Cu<sub>4</sub>PdSr (#187) (under biaxial strain of +1.5% in the (0001) plane) was studied in hybrid DFT (HSE06), where its computed band gap equals 0.00 eV.

AlCo<sub>3</sub>Rh<sub>3</sub>Ta (#38) ([001], [010] shear strain component = +0.75%) was studied in hybrid DFT (HSE06), where its computed band gap equals 0.00 eV.

SeOH2 (Pca21) (at 6 GPa) was studied in rev-vdW-DF2, where its computed band gap equals 1.73 eV.

Within HSE06+D3(BJ), InSbSeTe<sub>2</sub> (#166) (R-3m configuration, 33% heteroatomic pairs) is found to have a computed band gap of 0.65 eV.

Within evGW0@PBEsol, Ga<sub>3</sub>AlAu<sub>4</sub>O<sub>8</sub> (#1) is found to have a computed band gap of 1.13 eV.

CoIr<sub>2</sub>Nb (#38) was studied in hybrid DFT (HSE06), where its computed band gap equals 0.00 eV.

Within r2SCANh, Sc<sub>2</sub>CF<sub>2</sub> (#166) is found to have a computed band gap of 1.85 eV.

AsOFCl2 (P21/c) was studied in N12-SX, where its computed band gap equals 4.83 eV.

Within r2SCAN0, B1 barium monosulfide (under biaxial strain of +2.4% in the (111) plane) is found to have a computed band gap of 3.94 eV. In the lab, unstrained BaS (Fm-3m) shows a band gap of 4.0 eV.

Pb2CuWO6 (C2/m) was studied in hybrid DFT (HSE06), where its computed band gap equals 2.45 eV.

Within evGW0@r2SCAN, ordered Ta<sub>1.5</sub>Nb<sub>0.5</sub>O<sub>5</sub> (#1) (+1.5% [100] uniaxial strain) is found to have a computed band gap of 4.70 eV.

Within hybrid DFT (HSE06), IrCo<sub>5</sub>Ti<sub>6</sub> (#71) is found to have a computed band gap of 0.00 eV.

scandium monosilicide (ScSi) (#62) was studied in DFT (r2SCAN), where its computed band gap equals 0.00 eV. As measured, ScSi (Cmcm) has a band gap of 0 eV (metallic, no gap).

Within hybrid DFT (HSE06), H8Ni3P2O12 (P21/c) is found to have a computed band gap of 5.23 eV.

chalcopyrite ZnSnP2 (I-42d) was studied in B3LYP, where its computed band gap equals 1.94 eV. Experiment gives ZnSnP2 (I-42d) a band gap of 1.45 eV (chalcopyrite).

Within DFT (PBEsol), PbSnPd<sub>4</sub>YMg (#12) (under 10 GPa pressure) is found to have a computed band gap of 0.00 eV.

Ni2AuSn4 (R-3m) (at 2.5 GPa) was studied in MS-PBEl, where its computed band gap equals 0.00 eV.

RuLa<sub>3</sub>Mg (#221) (fixed MgLa<sub>3</sub>Fe cell) was studied in rSCAN, where its computed band gap equals 0.00 eV.

Within DFT-LDA, KNbO3 (Pm-3m) (-1% uniaxial strain along [001]) is found to have a computed band gap of 1.54 eV.

Within HISS, Pd<sub>4</sub>Co<sub>3</sub>Fe<sub>2</sub> (#12) is found to have a computed band gap of 0.00 eV.

Cs<sub>3</sub>SeO<sub>4</sub>F (#140) was studied in CAM-B3LYP, where its computed band gap equals 9.29 eV.

Within DFT (r2SCAN), ordered Ta<sub>0.25</sub>Nb<sub>0.75</sub>Au<sub>2</sub> (#71) is found to have a computed band gap of 0.00 eV.

Within hybrid DFT (HSE06), Al<sub>4</sub>CoRh<sub>2</sub> (#123) is found to have a computed band gap of 0.00 eV.

Within DFT (PBEsol), Co3CuAl4 (P2/m) (+3.6% uniaxial strain along [001]) is found to have a computed band gap of 0.00 eV.